First-principles data

InP, Sn substitutional on In paired with a Cd substitutional on In, charge 0, atom: P with 1 Sn at 2.50 Å, 2 In at 2.57 Å and 1 Cd at 2.58 Å, 2.5 Å from the defect by PBEsol ΔSCF on r²SCAN geometries (remark: such values missed their lab check, which had only other elements; one k-point can split like atoms by about 0.3 eV) => ΔEB(P 2p) relative to the perfect crystal 0.12 eV
GaP, P vacancy paired with a Te substitutional on P, charge 0, atom: P with 4 Ga at 2.34 to 2.36 Å, 3.9 Å from the defect by r²SCAN ΔSCF (remark: such values missed their lab check, which had only other elements; one k-point can split like atoms by about 0.3 eV) => ΔEB(P 2p) relative to the perfect crystal -0.19 eV, initial-state P 2p binding-energy shift with respect to the pristine crystal -0.14 eV, final-state contribution to the P 2p core-level shift relative to the perfect crystal -0.05 eV